Simulation summary

Within r2SCAN, a substitutional H on an O site in amorphous indium silicon oxide (In/Si = 5/1) (E_F = E_CBM, μ referenced to ½O₂ and ½H₂) (remark: a learned potential made the glass; not checked against measurements; some of its traps are shallow in r2SCAN, and may ionise in a larger cell; at some sites another trap is over 1 eV lower) is found to have a standard deviation of the formation energy over sites, charge state -1 of 0.68 eV.
F on O's site in amorphous In-Ga-Zn oxide (In:Ga:Zn = 5:1:3) (Fermi level at the conduction band minimum, against ½F2 and ½O2) was studied in DD-PBE0 (remark: a learned potential made the glass; not checked against measurements; some sites trap no further electrons), where its standard deviation of the formation energy over sites, charge state +1 equals 0.37 eV.